{"compound": "ZrRh3Ge2", "space_group": "P63/mmc", "system": "(0001) surface", "method": "DFT-r2SCAN", "workfunction [eV]": 4.75}
{"compound": "Mg3ZnO4", "space_group": "Pm-3m", "system": "(100) surface", "method": "DFT-r2SCAN", "surface energy γ [J/m2]": 1.02}
{"compound": "Sc5SbTe4", "space_group": "I4/m, No. 87", "system": "(0 0 1) slab", "method": "DFT-r2SCAN", "remark": "on (001), next to Sc", "r2SCAN dissociative adsorption energy of NH3 (adjacent fragments) [eV]": -0.64}
{"compound": "ZnSnSb2", "space_group": "I-42d", "system": "no spin", "method": "r2SCAN+rVV10", "D_calc [g cm⁻³]": 5.72, "cohesive energy [eV/atom]": 2.77, "observed": "ZnSnSb2 (chalcopyrite, I-42d): density = 5.752 g/cm³ (X-ray)"}
{"compound": "TlAgHgSe3", "space_group": "Cm", "method": "DFT-HSE06", "calculated bandgap [eV]": 0.00}
{"compound": "TlCu2Te3", "space_group": "Cc", "method": "r2SCAN+rVV10", "incompressibility [GPa]": 53}
{"compound": "orthorhombic dicalcium germanide", "system": "(0 1 1) slab", "method": "r2SCAN+rVV10", "surface energy γ [J/m2]": 0.90}
{"compound": "orthorhombic Cu2BaSe2", "method": "a search for surface states (r2SCAN+rVV10)", "remark": "may differ on a face or cut of like energy", "calculated E_g(surface, semilocal) [eV]": 1.01}
{"compound": "Al2TeSe4", "space_group": "I4/m, No. 87", "method": "r2SCAN+rVV10", "elongation of the Wulff polyhedron": 1.42, "flatness of the Wulff construction": 1, "area fraction of the dominant facet family in the Wulff shape [%]": 35, "weighted surface energy of the Wulff shape [J/m2]": 0.41, "formation energy of a 5 nm nanoparticle [eV/atom]": -0.633, "sphericity Ψ of the equilibrium particle shape": 0.93}
{"compound": "RhGa3Hg8Cu4S16", "space_group": "C2, No. 5", "method": "HSEsol", "formation energy per atom [eV/atom]": -0.42}
{"compound": "rock-salt SnAs", "space_group": "Fm-3m", "method": "r2SCAN+rVV10", "shear modulus [GPa]": 44, "tensile modulus [GPa]": 110}
{"compound": "PdMg", "space_group": "P4/mmm, No. 123", "system": "(1 1 2) slab", "method": "DFT-r2SCAN", "workfunction [eV]": 3.91}
{"compound": "Nb6RbS8", "space_group": "P-3, No. 147", "method": "DFT-r2SCAN", "elongation of the Wulff polyhedron": 1.05, "flatness of the Wulff construction": 1, "area fraction of the dominant facet family in the Wulff shape [%]": 30, "weighted surface energy of the Wulff shape [J/m2]": 0.996, "formation energy of a 5 nm nanoparticle [eV/atom]": -1.217, "sphericity Ψ of the equilibrium particle shape": 0.96}
{"compound": "BiAsTeSe2", "space_group": "R3m, No. 160", "method": "r2SCAN+rVV10", "magnetic moment [μ_B/atom]": 0.00}
{"compound": "PbBi2Te4", "space_group": "R-3m", "system": "Br on Te's site", "method": "a hydrogen-like model (on r2SCAN+rVV10's band mass)", "remark": "a hydrogen-like estimate", "depth of the deepest CTL from the closest band edge (HSE06 hybrid functional) [eV]": 0.00, "bromine donor binding energy below the conduction band edge with the HSE06 hybrid functional [eV]": 0.00}
{"compound": "Fe2Co5Al", "space_group": "Pbam", "method": "DFT-r2SCAN", "average volume per atom [Å^3/atom]": 11.4}
{"compound": "Al31InGe16S16", "space_group": "P2, No. 3", "method": "r2SCANh", "calculated band gap with SOC [eV]": 1.91, "D_calc [g cm⁻³]": 3.10, "E_compound − E_competing phases [meV/atom]": 44}
{"compound": "BaSbO2Cl", "space_group": "Cmcm, No. 63", "system": "(1 3 0) slab", "method": "band alignment in G0W0 (on r2SCAN's bands)", "remark": "about 0.8 eV more on a face of like energy", "G0W0 ionization potential [eV]": 6.35, "one-shot GW electron affinity at the most stable facet [eV]": 1.45}
{"compound": "Cd3Al2Ge3O12", "space_group": "Ia-3d", "method": "r2SCAN+rVV10", "D_calc [g cm⁻³]": 6.08, "E_compound − E_competing phases [meV/atom]": -39, "cohesive energy [eV/atom]": 5.05, "observed": "density = 5.97 g/cm³ (garnet, powder, buoyancy in n-octane)"}
{"compound": "beta-tungsten monoboride", "space_group": "Cmcm, No. 63", "system": "nonmagnetic calculation", "method": "DFT-r2SCAN", "formation energy per atom [eV/atom]": -0.36, "observed": "WB (α, tetragonal Bg α-MoB-type, I41/amd): formation enthalpy = -63 kJ/mol, or -0.326 eV/atom (298 K)"}
{"compound": "rocksalt sodium fluoride", "method": "G₀W₀@r2SCAN", "calculated fundamental band gap from G₀W₀ [eV]": 11.92, "observed": "band gap = 11.5 eV"}
{"compound": "Sn4Mg4Ba3", "space_group": "Immm, No. 71", "method": "DFT-r2SCAN", "incompressibility [GPa]": 38}
{"compound": "germanium(IV) nitride", "space_group": "P31c, No. 159", "system": "Ga substituting for Ge", "method": "the study of a defect (r2SCAN, against HSE06's band edges, with one trapped carrier's self-interaction removed)", "defect formation energy E_f (E_F at midgap, most favorable chemical potentials) [eV]": 0.96}
{"compound": "AuSi29N40", "space_group": "Pm, No. 6", "method": "DFT-r2SCAN", "magnetic moment [μ_B/atom]": 0.04}